According to r²SCAN, Ar at the Σ19 (116)[1-10] symmetric tilt grain boundary in bcc Mo (one solute atom per 0.61 nm²) (remark: this method missed its lab check) has a segregation energy from a substitutional site in bulk Mo (negative if bound) (most stable site) of -2.91 eV.